Relaxed structures from a DFT study of Ge on Ga's site at the As core of the perfect 60° dislocation in GaAs (F-43m)

They can include metastable forms and reference structures, such as a clean host or a free molecule. Learned potentials proposed many of the starting structures, and made any amorphous part.

The defect in the dipole's cell (As288Ga287Ge, net moment 1 μB), relaxed in r2SCAN:
576
Lattice="18.9511 -19.7375 -0.8986 22.6495 19.7375 0.508 0 0 16.0337" pbc="T T T"
As 24.821 -0.431 -0.229
As 23.014 -3.707 0.01
Ga 18.332 -2.874 -0.007
Ga 25.322 -2.869 0.011
Ga 23.183 -6.17 0.141
As 16.089 -3.751 0.083
As 20.644 -16.857 0.209
Ga 23.02 -16.021 0.208
As 23.188 -13.556 0.236
As 25.606 -10.275 0.231
Ga 20.928 -9.451 0.222
As 20.874 -6.99 0.163
As 27.958 -6.921 0.206
Ga 16.27 -6.193 0.221
As 30.341 -3.436 0.183
Ga 16.122 -16.036 0.268
As 16.276 -13.581 0.328
Ga 25.551 -12.764 0.253
Ga 18.579 -12.74 0.266
As 18.623 -10.283 0.267
Ga 27.953 -9.438 0.272
Ga 30.301 -5.988 0.277
Ga 14.066 -9.481 0.383
As 14.011 -7.051 0.388
Ga 11.622 -2.997 0.432
As 11.14 -0.628 0.384
As 11.785 -10.293 0.512
Ga 32.879 -2.738 0.495
Ga 9.469 -6.376 0.626
As 7.159 -7.051 0.726
As 40.432 -0.434 0.662
As 33.513 -0.317 0.729
Ga 35.919 0.441 0.684
As 9.467 -3.991 0.752
As 36.464 2.866 0.836
Ga 5.175 -2.851 0.874
Ga 1.198 0.446 1.048
Ga 32.135 3.965 1.009
Ga 34.443 7.036 0.961
As 5.707 -0.435 1.074
Ga 8.123 0.342 1.077
As 8.82 2.748 1.14
As 32.129 6.356 1.062
As 29.898 3.112 1.157
Ga 27.561 7.077 1.248
Ga 29.812 10.276 1.166
Ga 11.357 3.459 1.277
As 11.316 6.005 1.255
Ga 13.653 6.928 1.333
As 13.659 9.446 1.278
As 27.521 9.497 1.261
Ga 25.333 13.592 1.341
Ga 25.449 3.741 1.413
As 18.409 6.155 1.411
As 25.314 6.188 1.355
Ga 20.715 6.984 1.406
As 20.672 9.445 1.378
Ga 16.004 10.273 1.351
Ga 22.976 10.283 1.352
As 23.031 12.74 1.38
As 16.066 12.76 1.355
Ga 18.426 13.558 1.397
As 25.51 16.044 1.417
As 16.258 2.841 1.471
As 23.212 2.861 1.507
Ga 18.561 3.691 1.497
As 18.626 16.022 1.458
Ga 20.998 16.866 1.467
As 14.451 -0.533 1.557
Ga 16.682 0.397 1.675
Ga 23.62 0.421 1.734
As 21.362 -0.439 1.752
As 28.273 -0.357 1.775
As 19.512 -3.713 2.021
Ga 21.792 -2.879 1.983
Ga 30.276 0.892 2.047
As 26.604 -3.656 2.059
Ga 14.935 -2.918 2.076
Ga 28.953 -2.767 2.12
Ga 19.534 -16.021 2.222
Ga 22.038 -12.732 2.241
As 22.092 -10.267 2.229
Ga 24.423 -9.452 2.225
As 17.418 -7.01 2.227
As 24.389 -6.977 2.161
Ga 19.698 -6.168 2.157
Ga 26.717 -6.135 2.186
As 17.201 -16.881 2.258
As 19.709 -13.562 2.263
Ga 15.178 -12.729 2.344
As 29.119 -10.317 2.295
Ga 17.482 -9.458 2.275
As 31.478 -6.886 2.311
As 15.197 -10.29 2.373
Ga 12.866 -6.265 2.412
As 12.755 -3.851 2.392
Ga 10.637 -9.527 2.539
Ga 33.856 -6.12 2.455
As 34.021 -3.638 2.505
As 10.613 -7.126 2.597
Ga 36.455 -2.863 2.569
As 36.98 -0.432 2.678
Ga 39.356 0.421 2.675
Ga 6.071 -6.207 2.756
Ga 8.454 -3.088 2.8
Ga 32.572 0.723 2.775
As 6.157 -3.775 2.855
Ga 35.461 3.783 2.861
As 35.539 6.208 2.943
As 2.273 -0.412 3.046
As 33.17 3.082 2.981
As 9.047 -0.724 3.097
Ga 4.646 0.442 3.078
As 5.202 2.867 3.107
Ga 7.647 3.625 3.14
Ga 30.993 7.112 3.091
As 30.963 9.515 3.147
Ga 28.763 3.905 3.177
As 7.759 6.114 3.163
As 28.715 6.314 3.235
Ga 10.138 6.895 3.237
As 12.671 2.713 3.317
As 24.113 9.457 3.349
Ga 12.489 10.323 3.262
Ga 26.393 10.307 3.281
As 26.424 12.743 3.329
Ga 13.145 0.249 3.434
As 26.598 2.913 3.423
Ga 14.992 3.643 3.431
As 14.881 6.126 3.36
As 21.884 6.16 3.415
Ga 17.209 6.969 3.402
Ga 24.163 7.007 3.363
As 17.182 9.445 3.364
Ga 19.511 10.265 3.382
As 19.575 12.73 3.398
Ga 21.903 13.567 3.394
Ga 24.436 16.893 3.438
As 19.769 2.86 3.525
Ga 22.044 3.704 3.496
As 22.103 16.025 3.459
As 17.899 -0.441 3.724
Ga 20.161 0.414 3.716
Ga 27.045 0.495 3.728
As 24.82 -0.431 3.78
As 23.01 -3.707 4.017
Ga 18.336 -2.875 4.007
Ga 25.32 -2.869 4.019
Ga 23.18 -6.17 4.148
As 16.099 -3.75 4.096
As 20.644 -16.858 4.217
Ga 23.02 -16.023 4.215
As 23.188 -13.557 4.244
As 25.607 -10.275 4.239
Ga 20.926 -9.45 4.23
As 20.871 -6.989 4.17
As 27.958 -6.921 4.214
Ga 16.267 -6.191 4.232
As 30.341 -3.436 4.192
Ga 16.121 -16.034 4.275
As 16.275 -13.577 4.334
Ga 25.552 -12.765 4.262
Ga 18.578 -12.738 4.274
As 18.621 -10.282 4.274
Ga 27.953 -9.439 4.281
Ga 30.301 -5.988 4.285
Ga 14.066 -9.48 4.394
As 14.01 -7.055 4.397
Ga 11.642 -3.013 4.422
As 11.138 -0.641 4.392
As 11.784 -10.292 4.518
Ga 32.88 -2.738 4.503
Ga 9.469 -6.373 4.627
As 7.16 -7.052 4.733
As 40.433 -0.434 4.67
As 33.514 -0.318 4.737
Ga 35.92 0.442 4.692
As 9.473 -3.99 4.751
As 36.464 2.867 4.844
Ga 5.165 -2.853 4.884
Ga 32.135 3.964 5.018
Ga 34.442 7.038 4.969
As 5.708 -0.438 5.082
Ga 8.127 0.34 5.075
Ga 1.199 0.444 5.056
As 8.819 2.746 5.147
As 32.129 6.355 5.071
As 29.898 3.112 5.165
Ga 29.811 10.277 5.173
Ga 11.355 3.458 5.28
As 11.315 6.005 5.262
Ga 13.652 6.927 5.341
Ga 27.561 7.076 5.256
As 13.659 9.446 5.287
As 27.52 9.496 5.269
Ga 25.329 13.591 5.35
Ga 25.448 3.741 5.422
As 18.407 6.153 5.42
As 25.313 6.187 5.364
Ga 20.713 6.983 5.414
As 20.671 9.444 5.387
Ga 16.004 10.273 5.36
Ga 22.974 10.282 5.361
As 23.028 12.739 5.389
As 16.067 12.76 5.364
Ga 18.426 13.558 5.406
As 25.503 16.043 5.429
As 16.255 2.839 5.477
As 23.212 2.86 5.516
Ga 18.559 3.689 5.504
As 18.628 16.021 5.466
Ga 21 16.866 5.475
As 14.446 -0.538 5.556
Ga 16.677 0.393 5.68
Ga 23.619 0.421 5.742
As 21.362 -0.439 5.76
As 28.273 -0.357 5.783
As 19.514 -3.714 6.034
Ga 21.794 -2.88 5.994
As 26.604 -3.656 6.066
Ga 14.933 -2.92 6.082
Ga 28.952 -2.767 6.127
Ga 30.277 0.891 6.052
Ga 19.534 -16.021 6.229
Ga 22.037 -12.731 6.248
As 22.092 -10.266 6.236
Ga 24.423 -9.452 6.233
As 17.419 -7.011 6.235
As 24.388 -6.977 6.168
Ga 19.699 -6.168 6.167
Ga 26.717 -6.135 6.193
As 17.2 -16.881 6.265
As 19.708 -13.562 6.27
As 29.119 -10.32 6.304
Ga 17.482 -9.459 6.284
As 31.478 -6.888 6.32
Ga 15.179 -12.731 6.353
As 15.198 -10.293 6.382
Ga 12.865 -6.266 6.418
As 12.752 -3.851 6.409
Ga 10.636 -9.529 6.545
Ga 33.856 -6.121 6.463
As 34.021 -3.639 6.513
As 10.613 -7.129 6.601
Ga 36.455 -2.863 6.577
As 36.98 -0.432 6.686
Ga 39.355 0.421 6.683
Ga 6.07 -6.208 6.76
Ga 8.455 -3.093 6.79
Ga 32.571 0.722 6.782
As 6.157 -3.776 6.861
Ga 35.461 3.782 6.869
As 33.17 3.081 6.989
As 35.539 6.207 6.95
As 9.047 -0.728 7.099
As 2.273 -0.412 7.055
Ga 4.647 0.441 7.084
As 5.201 2.866 7.115
Ga 7.646 3.622 7.146
Ga 30.993 7.111 7.099
Ga 28.763 3.904 7.185
As 7.759 6.111 7.172
As 28.714 6.313 7.243
Ga 10.139 6.89 7.247
As 30.963 9.514 7.154
As 12.67 2.712 7.322
Ga 12.489 10.321 7.271
Ga 26.392 10.306 7.289
As 26.424 12.743 7.337
Ga 13.138 0.248 7.427
As 26.599 2.913 7.431
Ga 14.992 3.641 7.438
As 14.88 6.123 7.368
As 21.883 6.159 7.423
Ga 17.208 6.967 7.41
Ga 24.162 7.006 7.372
As 17.182 9.443 7.372
As 24.112 9.456 7.358
Ga 19.51 10.264 7.391
As 19.574 12.729 7.408
Ga 21.902 13.566 7.404
Ga 24.434 16.893 7.45
As 19.766 2.858 7.533
Ga 22.042 3.703 7.505
As 22.101 16.024 7.47
As 17.897 -0.444 7.73
Ga 20.16 0.412 7.724
Ga 27.046 0.495 7.736
As 24.821 -0.432 7.788
As 23.015 -3.708 8.026
Ga 18.333 -2.877 8.018
Ga 25.323 -2.869 8.027
As 16.091 -3.753 8.108
As 20.643 -16.857 8.225
Ga 23.019 -16.021 8.222
As 25.606 -10.275 8.247
Ga 20.928 -9.451 8.238
As 20.874 -6.991 8.178
As 27.958 -6.921 8.222
Ga 16.271 -6.194 8.242
Ga 23.182 -6.171 8.157
As 30.341 -3.437 8.2
Ga 16.122 -16.036 8.283
As 16.276 -13.581 8.342
As 23.187 -13.556 8.252
Ga 25.551 -12.764 8.269
Ga 18.579 -12.74 8.282
As 18.623 -10.284 8.282
Ga 27.953 -9.439 8.288
Ga 30.301 -5.989 8.293
Ga 14.067 -9.487 8.402
As 14.013 -7.059 8.402
Ga 11.623 -3 8.416
As 11.133 -0.629 8.404
As 11.785 -10.296 8.524
Ga 32.879 -2.738 8.511
Ga 9.468 -6.38 8.627
As 7.158 -7.053 8.739
As 9.468 -3.995 8.75
As 40.431 -0.434 8.678
As 33.513 -0.318 8.745
Ga 35.919 0.442 8.701
Ga 5.17 -2.854 8.891
As 36.464 2.867 8.852
Ga 32.135 3.963 9.026
Ga 34.443 7.033 8.976
As 5.708 -0.438 9.093
Ga 8.127 0.333 9.075
Ga 1.196 0.446 9.063
As 32.129 6.355 9.079
As 8.815 2.74 9.157
As 29.898 3.111 9.174
Ga 29.812 10.275 9.18
Ga 11.351 3.444 9.289
As 11.315 5.996 9.273
Ga 13.651 6.922 9.349
Ga 27.561 7.076 9.264
As 13.658 9.442 9.295
As 27.52 9.496 9.277
Ga 25.449 3.741 9.43
As 18.406 6.15 9.428
As 25.313 6.187 9.372
Ga 20.713 6.982 9.423
As 20.67 9.443 9.395
Ga 16.003 10.271 9.368
Ga 22.974 10.281 9.37
As 23.029 12.738 9.399
As 16.066 12.758 9.372
Ga 18.425 13.557 9.415
Ga 25.331 13.59 9.358
As 25.506 16.043 9.439
As 16.252 2.833 9.486
As 23.212 2.86 9.523
Ga 18.557 3.686 9.513
As 18.626 16.021 9.475
Ga 20.997 16.866 9.484
As 14.441 -0.541 9.563
Ga 16.678 0.389 9.688
Ga 23.621 0.421 9.75
As 21.363 -0.44 9.767
As 28.273 -0.358 9.791
As 19.521 -3.716 10.039
Ga 21.799 -2.879 10.001
As 26.605 -3.656 10.075
Ga 14.95 -2.909 10.104
Ga 28.953 -2.767 10.136
Ga 30.276 0.891 10.063
Ga 19.534 -16.021 10.238
As 22.092 -10.267 10.245
Ga 24.423 -9.452 10.241
As 17.424 -7.015 10.243
As 24.389 -6.977 10.177
Ga 19.703 -6.17 10.175
Ga 26.717 -6.135 10.202
As 17.2 -16.881 10.274
As 19.708 -13.562 10.278
Ga 22.037 -12.732 10.257
As 29.119 -10.319 10.312
Ga 17.485 -9.463 10.292
As 31.478 -6.888 10.328
Ga 15.18 -12.736 10.361
As 15.201 -10.299 10.389
Ga 12.869 -6.315 10.434
As 12.755 -3.884 10.393
Ga 33.855 -6.121 10.472
As 34.02 -3.639 10.522
Ga 10.636 -9.544 10.552
As 10.609 -7.142 10.601
Ga 36.454 -2.863 10.585
As 36.979 -0.432 10.694
Ga 39.355 0.421 10.692
Ga 6.073 -6.211 10.766
Ga 8.454 -3.092 10.78
Ga 32.572 0.722 10.791
As 6.159 -3.777 10.875
Ga 35.461 3.782 10.878
As 33.17 3.081 10.998
As 35.539 6.206 10.959
As 9.041 -0.733 11.119
As 2.27 -0.411 11.062
Ga 4.641 0.447 11.089
As 5.199 2.869 11.123
Ga 30.992 7.108 11.107
Ga 7.644 3.623 11.154
Ga 28.763 3.904 11.194
As 7.758 6.112 11.179
As 30.961 9.511 11.162
As 12.659 2.691 11.342
As 28.714 6.313 11.251
Ga 10.137 6.891 11.253
Ga 12.489 10.321 11.279
Ga 26.394 10.307 11.297
As 26.426 12.744 11.346
As 26.598 2.913 11.44
As 14.875 6.113 11.377
As 21.884 6.16 11.432
Ga 17.205 6.962 11.418
Ga 24.163 7.007 11.38
As 17.18 9.439 11.381
As 24.114 9.457 11.366
Ga 19.509 10.262 11.399
As 19.573 12.728 11.416
Ga 21.901 13.565 11.412
Ga 13.18 0.238 11.465
As 19.769 2.859 11.541
Ga 14.989 3.628 11.45
Ga 22.044 3.704 11.512
As 22.1 16.024 11.477
Ga 24.432 16.893 11.457
As 17.901 -0.443 11.738
Ga 20.164 0.414 11.732
Ga 27.046 0.495 11.744
As 24.821 -0.432 11.796
As 23.015 -3.708 12.035
Ga 18.348 -2.874 12.022
Ga 25.323 -2.869 12.036
As 16.109 -3.756 12.111
As 20.643 -16.857 12.234
Ga 23.019 -16.021 12.232
Ga 20.929 -9.452 12.247
As 20.875 -6.991 12.187
As 27.958 -6.921 12.231
Ga 16.279 -6.2 12.248
Ga 23.183 -6.17 12.166
As 30.341 -3.436 12.209
Ga 16.122 -16.036 12.292
As 23.187 -13.556 12.261
Ga 25.551 -12.764 12.278
Ga 18.579 -12.741 12.291
As 18.624 -10.285 12.292
As 25.606 -10.275 12.255
Ga 27.953 -9.439 12.297
Ga 30.301 -5.988 12.302
As 16.276 -13.581 12.352
Ga 14.072 -9.5 12.411
As 14.024 -7.073 12.415
Ge 11.643 -3.075 12.427
As 11.153 -0.7 12.4
As 11.785 -10.296 12.536
Ga 32.879 -2.738 12.52
Ga 9.489 -6.407 12.639
As 7.166 -7.042 12.748
As 40.431 -0.434 12.687
Ga 35.919 0.441 12.709
As 9.456 -4.001 12.757
As 33.513 -0.318 12.754
Ga 5.167 -2.848 12.901
As 36.464 2.866 12.861
Ga 32.135 3.963 13.035
Ga 34.442 7.033 12.986
As 5.702 -0.43 13.097
Ga 8.113 0.34 13.099
Ga 1.196 0.446 13.073
As 32.129 6.354 13.088
As 8.814 2.744 13.164
As 29.898 3.112 13.183
Ga 29.818 10.28 13.19
Ga 11.355 3.458 13.308
As 11.314 6.003 13.28
Ga 27.564 7.079 13.273
As 13.658 9.443 13.303
As 27.525 9.501 13.286
Ga 25.45 3.743 13.438
As 18.407 6.153 13.436
As 25.316 6.19 13.38
Ga 13.653 6.924 13.358
Ga 20.714 6.983 13.431
As 20.671 9.444 13.403
Ga 16.003 10.271 13.376
Ga 22.975 10.282 13.378
As 23.03 12.74 13.406
As 16.066 12.759 13.38
Ga 18.425 13.557 13.423
Ga 25.332 13.592 13.366
As 25.505 16.045 13.446
As 16.258 2.838 13.497
As 23.213 2.862 13.532
Ga 18.562 3.689 13.521
As 18.625 16.021 13.483
Ga 20.997 16.866 13.492
As 14.453 -0.53 13.588
Ga 16.692 0.396 13.698
As 21.364 -0.439 13.776
As 28.273 -0.357 13.8
Ga 23.621 0.422 13.759
As 19.52 -3.715 14.049
Ga 21.798 -2.879 14.01
As 26.605 -3.656 14.084
Ga 14.954 -2.909 14.085
Ga 28.953 -2.767 14.145
Ga 30.277 0.891 14.07
Ga 19.534 -16.021 14.248
Ga 24.424 -9.452 14.25
As 24.389 -6.977 14.186
Ga 19.703 -6.17 14.184
Ga 26.717 -6.135 14.21
As 17.201 -16.881 14.283
As 19.709 -13.562 14.288
Ga 22.038 -12.732 14.267
As 22.092 -10.267 14.254
As 29.119 -10.318 14.32
Ga 17.485 -9.462 14.301
As 17.424 -7.014 14.254
As 31.478 -6.887 14.336
Ga 15.18 -12.736 14.372
As 15.201 -10.299 14.403
Ga 12.866 -6.297 14.424
As 12.764 -3.856 14.426
Ga 33.856 -6.121 14.48
As 34.02 -3.639 14.53
Ga 10.638 -9.537 14.564
As 10.611 -7.133 14.628
Ga 36.454 -2.863 14.594
As 36.979 -0.432 14.703
Ga 39.355 0.421 14.701
Ga 6.076 -6.207 14.781
Ga 8.464 -3.066 14.841
Ga 32.571 0.722 14.8
As 6.169 -3.773 14.871
Ga 35.461 3.782 14.886
As 33.17 3.081 15.007
As 35.539 6.207 14.969
As 9.049 -0.707 15.124
As 2.272 -0.411 15.07
Ga 4.645 0.446 15.105
As 5.2 2.87 15.132
Ga 30.994 7.111 15.116
Ga 7.645 3.624 15.167
Ga 28.764 3.905 15.202
As 7.758 6.113 15.188
As 30.963 9.515 15.172
As 12.675 2.714 15.346
As 28.715 6.314 15.26
Ga 10.137 6.893 15.264
Ga 12.489 10.322 15.287
Ga 26.395 10.309 15.306
As 26.599 2.913 15.448
As 14.881 6.125 15.386
As 21.885 6.161 15.44
Ga 17.21 6.969 15.427
Ga 24.164 7.008 15.388
As 17.182 9.445 15.389
As 24.115 9.458 15.374
Ga 19.511 10.265 15.408
As 19.574 12.73 15.424
As 26.429 12.746 15.353
Ga 21.902 13.567 15.42
Ga 13.162 0.252 15.478
Ga 14.996 3.644 15.459
Ga 22.045 3.705 15.521
As 22.101 16.025 15.485
Ga 24.433 16.894 15.466
As 19.769 2.86 15.551
Ga 20.164 0.414 15.741
As 17.9 -0.441 15.75
Ga 27.046 0.495 15.753
